V12Ga3Sn (Pmmm) by DFT (r2SCAN) -> Bader volume averaged over V sites 12.6 Å^3, Bader volume averaged over Ga sites 17.7 Å^3, Bader volume averaged over Sn sites 21.9 Å^3
Pd3CuAu2 (Cmmm) by DFT (r2SCAN) -> Bader volume averaged over Pd sites 15.3 Å^3, Bader volume averaged over Cu sites 11.3 Å^3, Bader volume averaged over Au sites 17.1 Å^3
NiPS (P2_13) by DFT (r2SCAN) -> Bader volume averaged over Ni sites 10.3 Å^3, Bader volume averaged over P sites 15.0 Å^3, Bader volume averaged over S sites 17.2 Å^3
MgRhGe2 (Cmcm) by DFT (r2SCAN) -> Bader volume averaged over Mg sites 6.2 Å^3, Bader volume averaged over Rh sites 21.7 Å^3, Bader volume averaged over Ge sites 19.1 Å^3
ScZrCoNi (F-43m) by DFT (r2SCAN) -> Bader volume averaged over Sc sites 10.6 Å^3, Bader volume averaged over Zr sites 14.8 Å^3, Bader volume averaged over Co sites 19.4 Å^3, Bader volume averaged over Ni sites 19.6 Å^3
C7H7Cl2CuN7 (P-1) by r2SCAN+rVV10 -> Bader volume averaged over Cu sites 10.5 Å^3, Bader volume averaged over C sites 9.5 Å^3, Bader volume averaged over N sites 13.2 Å^3, Bader volume averaged over H sites 5.8 Å^3, Bader volume averaged over Cl sites 33.3 Å^3
NbCrGaC (P-6m2) by DFT (r2SCAN) -> Bader volume averaged over Nb sites 13.7 Å^3, Bader volume averaged over Cr sites 9.9 Å^3, Bader volume averaged over Ga sites 18.3 Å^3, Bader volume averaged over C sites 10.6 Å^3
Li2RhH4 (I4/mmm) by DFT (r2SCAN) -> Bader volume averaged over Li sites 3.6 Å^3, Bader volume averaged over Rh sites 19.0 Å^3, Bader volume averaged over H sites 8.1 Å^3
Sr6Rh2Pd (P-31m) by DFT (r2SCAN) -> Bader volume averaged over Sr sites 27.6 Å^3, Bader volume averaged over Rh sites 52.3 Å^3, Bader volume averaged over Pd sites 59.9 Å^3
Ca2AlNbO6 (I4/m) by DFT (r2SCAN) -> Bader volume averaged over Ca sites 11.6 Å^3, Bader volume averaged over Al sites 3.1 Å^3, Bader volume averaged over Nb sites 8.5 Å^3, Bader volume averaged over O sites 12.7 Å^3
Ca5Rh2Zn5 (C2/m) by DFT (r2SCAN) -> Bader volume averaged over Ca sites 15.3 Å^3, Bader volume averaged over Rh sites 28.8 Å^3, Bader volume averaged over Zn sites 29.0 Å^3
AuRhF6 (R-3) by DFT (r2SCAN) -> Bader volume averaged over Au sites 15.9 Å^3, Bader volume averaged over Rh sites 11.1 Å^3, Bader volume averaged over F sites 12.8 Å^3
Sc2TiNi9 (P4/mmm) by DFT (r2SCAN) -> Bader volume averaged over Sc sites 9.2 Å^3, Bader volume averaged over Ti sites 8.9 Å^3, Bader volume averaged over Ni sites 13.0 Å^3
Mg3Ir3Si8 (F-43m) by DFT (r2SCAN) -> Bader volume averaged over Mg sites 7.1 Å^3, Bader volume averaged over Ir sites 25.9 Å^3, Bader volume averaged over Si sites 15.6 Å^3
Mn5Te8 (C2/m) by r2SCAN+rVV10 -> Bader volume averaged over Mn sites 12.8 Å^3, Bader volume averaged over Te sites 34.2 Å^3
RuOF2 (Immm) by r2SCAN+rVV10 -> Bader volume averaged over Ru sites 11.1 Å^3, Bader volume averaged over O sites 12.2 Å^3, Bader volume averaged over F sites 12.2 Å^3
Ca2Pd6SiP (Pmmn) by DFT (r2SCAN) -> Bader volume averaged over Ca sites 13.9 Å^3, Bader volume averaged over Pd sites 21.6 Å^3, Bader volume averaged over Si sites 13.6 Å^3, Bader volume averaged over P sites 15.3 Å^3
LaAs2 (P2_1/c) by r2SCAN+rVV10 -> Bader volume averaged over La sites 22.0 Å^3, Bader volume averaged over As sites 26.6 Å^3
BaRu2Ga2C (P4/mmm) by DFT (r2SCAN) -> Bader volume averaged over Ba sites 24.1 Å^3, Bader volume averaged over Ru sites 17.0 Å^3, Bader volume averaged over Ga sites 17.9 Å^3, Bader volume averaged over C sites 10.4 Å^3
La4Ni2Cu (Cc) by DFT (r2SCAN) -> Bader volume averaged over La sites 26.1 Å^3, Bader volume averaged over Ni sites 24.6 Å^3, Bader volume averaged over Cu sites 25.6 Å^3
Ba2PdSn3 (Fmmm) by DFT (r2SCAN) -> Bader volume averaged over Ba sites 29.9 Å^3, Bader volume averaged over Pd sites 30.5 Å^3, Bader volume averaged over Sn sites 36.3 Å^3
MnPdAu2 (P4/mmm) by DFT (r2SCAN) -> Bader volume averaged over Mn sites 11.0 Å^3, Bader volume averaged over Pd sites 16.2 Å^3, Bader volume averaged over Au sites 18.7 Å^3
SrIn2F6 (C2/c) by DFT (r2SCAN) -> Bader volume averaged over Sr sites 16.4 Å^3, Bader volume averaged over In sites 19.7 Å^3, Bader volume averaged over F sites 16.5 Å^3
YbMn4Cm3O12 (Pm) by r2SCAN+U -> Bader volume averaged over Yb sites 12.4 Å^3, Bader volume averaged over Mn sites 7.6 Å^3, average QTAIM atomic volume of Cm 16.1 Å^3, Bader volume averaged over O sites 11.9 Å^3